Computed values

DFT (PBEsol) gives the band of the bend of SiH bonded to three Si (2 modes per cell) at the reacting site after the step Si-H* + HfBr4 → Si-HfBr3* + HBr on Si(100)-(2×1), with one H on each dimer atom (1.2 nm² cell) (remark: not checked against measurements; the product may have lower forms) an IR intensity per cell from the dynamic dipole normal to the surface of 0.3 km/mol.
r2SCAN+rVV10 gives the band of the rock of CH3 bonded to Si (mixed with the antisymmetric Si-C stretch of CH3 bonded to Si; the 4th highest in wavenumber of 4 such; one mode per cell) at the reacting site after the step O-H* + SiMe3Cl → O-SiMe2Cl* + CH4 on α-cristobalite SiO2(101) with a single-silanol density of 4.9 nm⁻² (1.6 nm² supercell) (remark: not checked against measurements; the product may have lower forms) an IR intensity per cell from the dynamic dipole normal to the surface of 0.5 km/mol.